First-principles data

formula	case	functional	remark	result
otherwise saturated H/Si(001)-(2×1) surface	reaction Ga(CH3)2* + H* → GaCH3* + CH4(g) (elimination from an adsorbed fragment; the group's CH3 leaves with the other site's H) at the two atoms of one dimer (Ge-Ga(CH3)2 and Ge-H), 2.36 nm² cell	r2SCAN+rVV10	its k-points omit Γ, so the gap may be too wide	lowest unoccupied eigenvalue of the final-state slab (E_vac = 0, any gas-phase product removed) -3.21 eV
hydrogen-terminated silicon (111) with one Si-H bond per top-layer atom	etch step (*Si)SiI3 + HF(g) → *SiH + SiI3F(g) (HF breaking the last Si-Si back bond), 1.15 nm² cell	r2SCAN+rVV10	its k-points omit Γ, so the gap may be too wide	lowest unoccupied eigenvalue of the reacted slab, referenced to the vacuum level, with no gas-phase products present -3.62 eV
α-cristobalite SiO2(101) surface with 4.9 single silanol groups/nm²	reaction O-Al(OH)(OiPr)* + H2O → O-Al(OH)2* + iPrOH (co-reactant's ligand exchange; following O-H* + AlMe2(OiPr) → O-AlMe(OiPr)* + CH4 and then O-AlMe(OiPr)* + H2O → O-Al(OH)(OiPr)* + CH4; the grafted Al is bonded to one O and one OH of the surface), 1.63 nm² cell	HSE06-D3(BJ)//r2SCAN+rVV10	-	lowest unoccupied eigenvalue of the final-state slab (E_vac = 0, any gas-phase product removed) -1.35 eV
hydrogen-terminated (001) surface of GaP with 2×2 periodicity	reaction Zn(C2H5)2(g) + H* → ZnC2H5* + C2H6(g) (exchange with a surface group; the molecule's C atom bonds to the surface group's H atom, and the rest of the molecule stays on the surface) at a surface P atom, one H on each dimer, 1.18 nm² cell	r2SCAN+rVV10	its k-points omit Γ, so the gap may be too wide	lowest unoccupied eigenvalue of the final-state slab (E_vac = 0, any gas-phase product removed) -2.96 eV
hydrogen-terminated germanium (111) with one Ge-H bond per top-layer atom	etch step (*Ge)Si(OH)3 + HF(g) → *GeH + SiF(OH)3(g) (HF breaking the last Si-Ge back bond), 1.25 nm² cell	r2SCAN+rVV10	its k-points omit Γ, so the gap may be too wide	lowest unoccupied eigenvalue of the reacted slab, referenced to the vacuum level, with no gas-phase products present -3.20 eV